Computed values

Within r²SCAN, HfNi$_5$B$_2$ [Immm] is found to have a resistivity × MFP, worst axis of 20.8 ×10⁻¹⁶ Ω m².
Within r²SCAN+rVV10, LiTi$_3$S$_6$ [P$\bar{3}$m1] is found to have a resistivity × MFP, worst axis of 512 ×10⁻¹⁶ Ω m².
Within r²SCAN, BaMg4Pd [Pmma] is found to have a resistivity × MFP, worst axis of 27.9 ×10⁻¹⁶ Ω m².
Within r²SCAN, ordered SrIn$_2$Ga$_{1.5}$Al$_{0.5}$ [P$\bar{4}$m2] is found to have a resistivity × MFP, worst axis of 67.3 ×10⁻¹⁶ Ω m².
Within r²SCAN, LaNiCuAl5 [Imm2] is found to have a resistivity × MFP, worst axis of 18.5 ×10⁻¹⁶ Ω m².
Pd$_7$As$_2$Se$_2$ [C2/m] was studied in r²SCAN, where its resistivity × MFP, worst axis equals 26.5 ×10⁻¹⁶ Ω m².
CoRhGe [P4/nmm] was studied in r²SCAN, where its resistivity × MFP, worst axis equals 41.7 ×10⁻¹⁶ Ω m² and its spin polarization P of the electric current equals 42 %.
Within r²SCAN, Mg6PdSn [P4/mmm] is found to have a resistivity × MFP, worst axis of 14.8 ×10⁻¹⁶ Ω m².
TiNbRh2 [P4/mmm] was studied in r²SCAN, where its resistivity × MFP, worst axis equals 28.4 ×10⁻¹⁶ Ω m².
ScPd6Au2 [P42/mnm] was studied in r²SCAN, where its resistivity × MFP, worst axis equals 19.4 ×10⁻¹⁶ Ω m².
AgInSn$_3$ [C2/m] was studied in r²SCAN, where its resistivity × MFP, worst axis equals 14.9 ×10⁻¹⁶ Ω m².
Within r²SCAN, Sc$_3$CoAg [Fmmm] is found to have a resistivity × MFP, worst axis of 31.5 ×10⁻¹⁶ Ω m².
V$_3$W$_3$B$_8$ [Pmm2] was studied in r²SCAN, where its resistivity × MFP, worst axis equals 14.3 ×10⁻¹⁶ Ω m².
Pd$_2$AuGa [P4/mmm] was studied in r²SCAN, where its resistivity × MFP, worst axis equals 11.8 ×10⁻¹⁶ Ω m².
Within r²SCAN, Bi$_3$TeO$_7$ [C222$_1$] is found to have a resistivity × MFP, worst axis of 347 ×10⁻¹⁶ Ω m².
ZrTi3Ge2 [I4mm] was studied in r²SCAN, where its resistivity × MFP, worst axis equals 44.9 ×10⁻¹⁶ Ω m².